DFT results

At the PET-OMat-S+D3(BJ) (machine-learned potential) level, Y2Se3 [R-3m] shows a volume of 28 Å³ per atom.
At the BEEF-vdW level, Ba₂Zn₄AlGaCd₂ [Amm2, #38] shows a density of states within about 0.2 eV of the Fermi level of 0.535 states/eV per atom.